Calculated properties

With r²SCAN, we obtain for BiCuMgS3 (space group P21/m) a normalized first moment of the occupied S 3p projected density of states about the VBM of -3.72 eV.

With r2SCAN+rVV10, we obtain for CdGe$_{5}$Br$_{12}$ (space group C2/m, No. 12) a normalized first moment of the occupied Br 4p projected density of states about the VBM of -2.34 eV.